Crystal; System; Method; Remark; Result
a Si vacancy near the interface of nitrided SiO2 on Si(110); 2.7 Å into the Si from interface 1, at a site bonded to 4 Si, Fermi level at the VBM of Si, against Si; r²SCAN; "one site in one model; the defect moves or rebonds away from this site; includes a wider rearrangement of the stack; its rebonding leaves an atom further out short of a bond; not checked against measurements"; defect formation energy in charge state 0 3.10 eV
interstitial F in amorphous In-Ga-Zn oxide (In:Ga:Zn = 2:3:1); at a site where it rests at charge -1 as a fluoride ion, with F bonded to In at 2.12 Å, In at 2.17 Å, Fermi level at the conduction band minimum, against ½F2; HISS; "a learned potential made the glass; not checked against measurements; one site in one model; includes a lasting rearrangement of the glass"; formation energy in charge state -1 -3.19 eV
near-interfacial Ga_i defect in an a-HfO₂/a-In₃GaZn₂O₈ stack; 3.5 Å into the amorphous HfO2 from interface 1, bonded to 5 O at charge +3, bonded to 1 Hf + 3 O at charge +1, Fermi level at the VBM of amorphous In3GaZn2O8, against α-Ga; r²SCAN; "one site in one model; not converged with the cell's size; not checked against measurements"; "defect formation energy in charge state +3 -4.71 eV; defect formation energy in charge state +2 -2.28 eV; defect formation energy in charge state +1 -0.84 eV"
H interstitial in amorphous In-Sc-O (In:Sc = 5:1); site-averaged, Fermi level at the conduction band minimum (n-type limit), ½H₂ reference; DD-PBE0; "a learned potential made the glass; not checked against measurements"; "formation energy in charge state +1 -0.55 eV; defect formation energy for q = -1, with only the hydride counted at q = -1 0.86 eV"
near-interfacial O_i defect in an a-Al₂O₃/a-SiO₂ stack; 2.0 Å from interface 1 on the amorphous Al₂O₃ side, Fermi level at the a-Al₂O₃ VBM, O₂ molecules as reference, 3 Al neighbours (q = +2), 4 Al neighbours (q = -2); HSE; "one site in one model; includes a wider rearrangement of the stack; not converged with the cell's size; not checked against measurements"; defect formation energy in charge state -1 2.60 eV
CH3C(C)NCCH2 adsorbed on Al/Cu-terminated η2-CuAl(001) (axes b < c < a); -; RPBE//rev-vdW-DF2; the same calculation in rev-vdW-DF2 missed its lab check; formation energy E_f with respect to gaseous CH₄, NH₃ and H₂ 7.70 eV
adsorbed Hf(HCl)(NH)Cl on Hf/N-terminated HfN(100); -; optB88-vdW//rev-vdW-DF2; the same calculation in rev-vdW-DF2 missed its lab check; formation energy (reference phases: Hf(s), HCl(g), NH₃(g), H₂(g)) -4.03 eV
NH₂ on Br/Mo(321) at an Br precoverage of 7.2 atoms/nm²; lateral cell area: 1.11 nm²; optB88-vdW//rev-vdW-DF2; the same calculation in rev-vdW-DF2 missed its lab check on clean surfaces; "formation energy w.r.t. NH₃(g) + H₂(g) -1.22 eV; change in adsorption energy relative to the clean surface (positive = weaker binding) 0.52 eV"
near-interface H interstitial in HfSiO₄/Si(001); 0.2 Å into the amorphous HfSiO4 from interface 1, the upper (001) face of Si against HfSiO4, bonded to 1 Si at charge +1, bonded to 1 Si at charge -1, Fermi level at the VBM of Si, against H2 molecules; HISS; "one site in one model; not converged with the cell's size; not checked against measurements"; defect formation energy in charge state +1 -1.22 eV
substitutional nitrogen on the silicon site in the vicinity of the polar-face 4H-SiC/SiO₂ interface; 0.6 Å into the 4H-SiC from interface 2, the C face, (000-1), of 4H-SiC against SiO2, at a site bonded to 4 C, Fermi level at the VBM of 4H-SiC, against N2 molecules and Si; r²SCAN; "one site in one model; includes a wider rearrangement of the stack; not checked against measurements"; "defect formation energy in charge state +3 3.86 eV; defect formation energy in charge state +1 0.94 eV; defect formation energy in charge state 0 2.41 eV; defect formation energy in charge state -1 4.52 eV; defect formation energy in charge state -2 8.32 eV; defect formation energy in charge state -3 11.98 eV"
Ti(CH3)Cp2 adsorbed on Si/Ti-terminated C54-TiSi2(131) (axes a < b < c); -; RPBE//rev-vdW-DF2; "the same calculation in rev-vdW-DF2 missed its lab check; an adsorbate's ring lies on the surface, and has nearly left its metal"; formation energy (reference species: Ti(s), CH₄(g), H₂(g)) 11.82 eV
H at an interstitial site near the interface between the MoS₂ monolayer and its amorphous Al₂O₃ overlayer; 6.5 Å into the amorphous Al2O3 from interface 1, bonded to 1 O at charge +1, bonded to 2 Al at charge -1, Fermi level at the VBM of monolayer MoS2, against H2 molecules; HSE06+D3(BJ); "one site in one model; its depth differs with its charge; not checked against measurements"; defect formation energy in charge state -1 2.54 eV
interstitial O near the interface of Al2O3 on GaN(0001); 0.0 Å into the GaN from interface 2, the N face, (000-1), of GaN against Al2O3, bonded to 3 Ga at charge +2, bonded to 3 Al at charge -2, Fermi level at the VBM of GaN, against O2 molecules; r²SCAN; "one site in one model; includes a wider rearrangement of the stack; the defect moves or rebonds away from this site; its depth differs with its charge; not checked against measurements"; "defect formation energy in charge state +2 -0.98 eV; defect formation energy in charge state +1 0.24 eV"
N on O's site near the interface of amorphous HfO2 on amorphous InGaZn4O7; 0.7 Å into the amorphous HfO2 from interface 2, at a site bonded to 3 Hf, Fermi level at the VBM of amorphous InGaZn4O7, against N2 molecules and O2 molecules; r²SCAN; "one site in one model; not converged with the cell's size; not checked against measurements"; defect formation energy in charge state +1 3.79 eV
SiH2CH3 adsorbed on Si-terminated tetragonal WSi2(112) precovered with 4.8 CH3 per nm²; 1.24 nm² cell; rev-vdW-DF2; "this method missed its lab check on clean surfaces; the surface itself rearranges"; formation energy E_f with respect to gaseous CH₄, SiH₄ and H₂ 0.05 eV
AlClI₃ on the Al-terminated (110) surface of D0₂₃ ZrAl₃; -; optB88-vdW//rev-vdW-DF2; "the same calculation in rev-vdW-DF2 missed its lab check; some starts fell apart, so it may be short-lived"; formation energy (reference phases: Al(s), HCl(g), HI(g), H₂(g)) -6.39 eV
atomic H adsorbed on Si-terminated IrSi(011) (axes b < a < c) precovered with 12.7 H per nm²; lateral cell area: 1.57 nm²; r2SCAN+rVV10//rev-vdW-DF2; the same calculation in rev-vdW-DF2 missed its lab check on clean surfaces; "formation energy referenced to gas-phase H₂ -0.36 eV; change in adsorption energy relative to the clean surface (positive = weaker binding) 0.17 eV"
As on In's site near the interface of HfO2 on In-terminated InAs(001); 6.7 Å into the InAs from interface 2, the lower cation-terminated (001) face of InAs against HfO2, at a site bonded to 4 As, Fermi level at the VBM of InAs, against grey As and tetragonal In; r²SCAN; "one site in one model; not checked against measurements"; "defect formation energy in charge state +2 1.70 eV; defect formation energy in charge state +1 1.76 eV; defect formation energy in charge state 0 2.12 eV"
near-interfacial C_i defect in the Al₂O₃-on-4H-SiC(0001) structure; 3.6 Å into the 4H-SiC from interface 2, the C face, (000-1), of 4H-SiC against Al2O3, bonded to 1 C + 3 Si at charge +2, bonded to 1 C + 3 Si at charge -2, Fermi level at the VBM of 4H-SiC, against graphite; HISS; "one site in one model; not checked against measurements"; "defect formation energy in charge state +2 1.19 eV; defect formation energy in charge state -1 6.06 eV"
near-interfacial O_i defect in an a-Al₂O₃/a-In₃GaZn₂O₈ stack; 6.2 Å into the amorphous In3GaZn2O8 from interface 2, bonded to 1 In + 2 O at charge +2, bonded to 2 In + 1 Zn at charge -2, Fermi level at the VBM of amorphous In3GaZn2O8, against O2 molecules; r²SCAN; "one site in one model; the defect moves or rebonds away from this site; not converged with the cell's size; its depth differs with its charge; not checked against measurements"; defect formation energy in charge state -2 1.91 eV
self-trapped holes (a peroxide at charge +2) in amorphous Ga-Zn oxide (Ga:Zn = 1:1); on atoms within a few Å of an O site at the top of the valence band, originally bonded to Ga at 1.99 Å, Zn at 2.00 Å, Zn at 2.04 Å, Ga at 2.05 Å, Fermi level at the conduction band minimum, against the perfect film; DD-PBE0; "a learned potential made the glass; not checked against measurements, and a related check on crystals missed; one site in one model"; formation energy in charge state +2 5.17 eV
S-on-O substitution near the interface between an amorphous HfO₂ overlayer and a MoS₂ monolayer; 1.2 Å into the amorphous HfO2 from interface 1, at a site bonded to 3 Hf, Fermi level at the VBM of monolayer MoS2, against orthorhombic S8 and O2 molecules; r2SCAN+rVV10; "one site in one model; includes a wider rearrangement of the stack; not checked against measurements"; "defect formation energy in charge state +2 1.33 eV; defect formation energy in charge state +1 2.37 eV"
atomic Al adsorbed on Al-terminated RuAl(100) precovered with 14.9 Al per nm²; lateral cell area: 1.07 nm²; RPBE//rev-vdW-DF2; "the same calculation in rev-vdW-DF2 missed its lab check on clean surfaces; the layer is metastable"; "formation energy relative to the Al bulk phase -0.03 eV; change in adsorption energy relative to the clean surface (positive = weaker binding) -0.76 eV"
Cp adsorbed on Si/Ti-terminated Ti5Si3(0001); -; r2SCAN+rVV10//rev-vdW-DF2; "the same calculation in rev-vdW-DF2 missed its lab check; run without spin, with rev-vdW-DF2's change with spin added; the program warned about an electronic state"; formation energy w.r.t. CH₄(g) + H₂(g) 4.42 eV